Simulation summary

Within RPBE, NO on a TiN(111) slab whose next N layer is fully exchanged for O (molecularly adsorbed at 1.08 per nm²) (remark: an idealized termination; a bond of the surface opens) is found to have a shortest bond from adsorbate N to surface Ti of 1.90 Å.